DFT results

Q: What does r2SCAN+rVV10 give for Ba2SrIr (Immm)?
A: The repeat distance per layer in the bulk is 6.68 angstrom and the shortest interlayer contact distance d_min is 4.63 angstrom.

Task: estimate the r2SCAN+rVV10 result for C14H11CsO4 (C2/c).
Answer: repeat distance per layer in the bulk 14.02 angstrom and shortest interlayer contact distance d_min 2.40 angstrom

Q: What does r2SCAN+rVV10 give for AuTe2F (Cm)?
A: The repeat distance per layer in the bulk is 5.34 angstrom and the shortest interlayer contact distance d_min is 2.90 angstrom.

Task: estimate the r2SCAN+rVV10 result for Sb3Se4 (C2/m).
Answer: repeat distance per layer in the bulk 12.74 angstrom and shortest interlayer contact distance d_min 3.55 angstrom

Task: estimate the r2SCAN+rVV10 result for In2BrCl (Amm2).
Answer: repeat distance per layer in the bulk 6.05 angstrom and shortest interlayer contact distance d_min 3.40 angstrom

Task: estimate the r2SCAN+rVV10 result for C5H6N3NaO7 (P21/m).
Answer: repeat distance per layer in the bulk 7.00 angstrom and shortest interlayer contact distance d_min 1.92 angstrom

Q: What does r2SCAN+rVV10 give for SrCa3Pd2 (C2/m)?
A: The repeat distance per layer in the bulk is 7.18 angstrom and the shortest interlayer contact distance d_min is 4.00 angstrom.

Q: What does r2SCAN+rVV10 give for Ba6AuAs2 (C2/m)?
A: The repeat distance per layer in the bulk is 7.62 angstrom and the shortest interlayer contact distance d_min is 4.72 angstrom.

Q: What does r2SCAN+rVV10 give for AgW6Te6 (C2/m)?
A: The repeat distance per layer in the bulk is 7.89 angstrom and the shortest interlayer contact distance d_min is 3.62 angstrom.

Q: What does r2SCAN+rVV10 give for GaSeF (Pnnm)?
A: The repeat distance per layer in the bulk is 5.86 angstrom and the shortest interlayer contact distance d_min is 2.76 angstrom.

Q: What does r2SCAN+rVV10 give for RhBi3Te (P21/m)?
A: The repeat distance per layer in the bulk is 8.24 angstrom and the shortest interlayer contact distance d_min is 3.53 angstrom.

Q: What does r2SCAN+rVV10 give for C2H6NaO3PSe (P21/c)?
A: The repeat distance per layer in the bulk is 10.79 angstrom and the shortest interlayer contact distance d_min is 2.38 angstrom.

Task: estimate the r2SCAN+rVV10 result for BaSr3Pt (I4mm).
Answer: repeat distance per layer in the bulk 6.32 angstrom and shortest interlayer contact distance d_min 4.29 angstrom

Q: What does r2SCAN+rVV10 give for Ba8Rh2N (C2/m)?
A: The repeat distance per layer in the bulk is 7.30 angstrom and the shortest interlayer contact distance d_min is 4.20 angstrom.